First-principles data

CCSD(T)//ωB97X-D3(BJ) gives the dissociation of TiF4(NH3) into TiF3(NH3) and F in the gas phase (remark: not checked against measurements) a bond dissociation energy at 0 K of 5.51 eV.
RPBE at r2SCAN's lattice gives N on O's site next to interstitial Zn in wurtzite ZnO in P63mc (charge +1, C1 symmetry, local vibrational mode: the highest of 3 found about its light atoms, mainly a stretch of Zn-N) (remark: its lab check passed, but had no case like this) a harmonic vibrational frequency of 653 cm⁻¹.
r2SCAN-D4/SMD//B3LYP-D4 predicts that the breaking of the Ta-O bond in a cluster model of Ta2O5, TaO(OH)2-OTaO(OH)2, on reaction with HF in the aqueous phase (plus 6 explicit H2O, etchant conc. 1 M, route beginning with attachment of the incoming group to the metal) (remark: this method missed its lab check; includes the metal's uptake of water; the metal may hold too few waters; forms with a further bridge, which can be much lower, were left out) has a ΔG of the reactant complex vs. separated reactants (25 °C) of -107.1 kJ mol⁻¹, a Gibbs free energy of the first transition state (Ta-F bond formation and 2 H transfers) relative to the separated reactants at 25 °C of -78.2 kJ mol⁻¹, a Gibbs free energy of the first intermediate (bond intact, new non-water ligand on the metal) relative to the separated reactants at 25 °C of -138.0 kJ mol⁻¹, a ΔG of TS2 vs. separated reactants (H transfer, 25 °C) of -101.1 kJ mol⁻¹, a Gibbs free energy of the second intermediate (bond intact, new non-water ligand on the metal) relative to the separated reactants at 25 °C of -114.2 kJ mol⁻¹ and a relative Gibbs energy of TS3 (Ta-O scission, 25 °C, separated reactants = 0) of -76.3 kJ mol⁻¹.
G₀W₀@r2SCAN + r2SCAN+rVV10 relaxation energies predicts that an interstitial Pt atom in As2Se3 in #12 (remark: a lower state may be missing; spin-orbit coupling matters here, and is left out; less sure for a partly filled d or f shell; a charge may not be stable; not converged with the cell's size; not checked against measurements) has a (4+/2+) transition level above the valence band of -0.08 eV.
DFT-r2SCAN predicts that Cu on the Ga site in GaAs (net magnetization 1 μB (q = -1), 0 μB (q = -2)) has a mass-weighted lattice relaxation ΔQ between the -1 and -2 charge states of 1.55 amu^½ Å and a max. atomic displacement, -1/-2 of 0.05 angstrom.
ωB97X-D3(BJ) predicts that gaseous TePhCl (name: chloro(phenyl)tellurium) has a zero-point energy of 2.521 eV.
r2SCAN on r2SCAN+rVV10 geometries predicts that a free-standing (201) film of 8 cation layers cut from antipolar orthorhombic (Pbca) ZrO2 (indexed on a 10.1 × 5.3 × 5.1 Å cell, with 6 H2O taken up on each face per 75 Å² cell) (remark: the same calculation in r2SCAN+rVV10 missed its lab check) has a specific surface energy (mean of both faces, relative to the crystal and free H2O at 0 K) of -0.13 J m-2 and an energy of adsorption on the initially bare film, per H2O (negative when energetically favoured) of -1.303 eV.
DD-PBE0 on HSE06 geometries predicts that Ba on Hf's site next to interstitial Cu in monoclinic HfO2 in P21/c (charge 0, spin 1/2, about C1 symmetry, nucleus: Cu with 4 O at 1.90 to 1.93 Å and 2 Hf at 2.55 to 2.56 Å, part of the defect and with the most spin) (remark: transition-metal guests' couplings missed their lab check; the orbital term is left out, and may be large) has an axial hyperfine parameter b of copper-63 (A∥ = a_iso + 2b) of -248 MHz.
HSE06-D3(BJ)//r2SCAN+rVV10 gives the reaction Al-O-H* + Sn(NMe2)4 → Al-O-Sn(NMe2)3* + HNMe2 (next cycle's ligand exchange; following O-H* + AlMe3 → O-AlMe2* + CH4 and then O-AlMe2* + H2O → O-AlMe(OH)* + CH4 and then O-AlMe(OH)* + H2O → O-Al(OH)2* + CH4; the grafted Al is bonded to one O and one OH of the surface) on α-cristobalite SiO2(101) with 4.9 single silanols per nm² (1.63 nm² cell) (remark: the starting surface has a lower form) a post-reaction slab LUMO (vs. vacuum, any volatile product removed) of -1.68 eV.
r2SCAN ΔSCF gives the nearest metal to an H on metal at an O vacancy holding two H (charge 0) in InGaZnO4 (amorphous, quench rate = 3 K/ps) (remark: not checked against measurements; a learned potential made the glass; some sites include a lasting rearrangement of the glass) an average In 3d binding energy shift for 7 sites occupied by In, with respect to the In average in the defect-free film of 0.05 eV and a lowest In 3d chemical shift from the mean indium binding energy in the defect-free film (7 sites where the atom is indium) of -0.33 eV.
DD-RSH-CAM gives Sr on the Al site in ordered Ga0.25Al0.75P in #215 (ordered phase of the alloy) (remark: this method missed its lab check on levels) a zero-phonon transition energy for electron capture by the q = 0 defect of 1.66 eV, a reorganization energy for electron capture by the q = 0 defect of 0.24 eV, a mean phonon energy E_ph for capture of an electron by the 0 charge state of 33 meV, a classical ΔE_b for nonradiative electron capture at charge 0 of 2.07 eV, an emission peak energy for radiative electron capture in charge state 0 of 1.42 eV and a PL FWHM (300 K, electron capture, initial charge 0) of 0.28 eV.
PBEsol ΔSCF on r2SCAN+rVV10 geometries gives a surface Si atom (bonded to 4 Co and 2 Si, and to Ru of the adsorbate; 1.5 Å below the adsorbate-free surface's top heavy atom) beside reacted RuO4 (split into O3Ru (on Co and Si) and O (on Co and Si)) on clean CoSi2(111) surface with Si–Co–Si trilayer termination (surface coverage 0.91 nm⁻²) (remark: its lab check passed, but had no case like this; other products may be lower) a Si 2p3/2 BE (vs. E_F, one-point calibration to experiment) of 99.75 eV and a Si 2p3/2 chemical shift referenced to the substrate's own Si 2p3/2 line of 0.17 eV.
DFT-PBEsol gives F diffusion along the Σ5 (210)[001] symmetric tilt grain boundary in fcc Ir (remark: the same calculation in r2SCAN missed its lab check) a segregation energy from the Ir lattice interior, most stable bulk site as reference (negative = stable segregation) of -1.43 eV.
rev-vdW-DF2 gives an ordered monolayer of the sulfonic acid C18H38O3S (R-SO3H → RSO3* + ½ H2, R = octadecyl) on bare Ta(110) substrate (molecules packed at 5.21 per nm², 2 to a cell) a number of gauche torsions along the tails, N_g of 0 per cell, an average number of bonds to the surface of 3 per molecule and an average O–Ta bond length (molecule–surface) of 2.29 angstrom.
ωB97X-D3(BJ) gives an intermediate in the gas-phase exchange of ligands between W(CH3)6 and AlH3 to give WH(CH3)5 and AlH2(CH3) (spin multiplicity 1, containing both the breaking and the forming bonds) an entropy minus the summed entropies of the isolated reactants, all at 1 bar and 298 K of -176.5 J/(mol K), a d(W–Al) of the additional bond between the reactants of 2.78 angstrom, a bond order (Mayer) of the additional W···Al bonding interaction between the reactants of 0.39, a d(H–Al) of the additional bond between the reactants of 2.06 angstrom, a bond order (Mayer) of the additional H···Al bonding interaction between the reactants of 0.12 and an overall charge on the first reactant's atoms by Hirshfeld (stockholder) partitioning of 0.07 e.
DFT-HSE06 gives an interstitial Ti atom in ordered Hf0.5Zr0.5O2 in #2 (ordered phase of the alloy) a r_min(Ti–O), charge state q = -2 of 2.05 angstrom.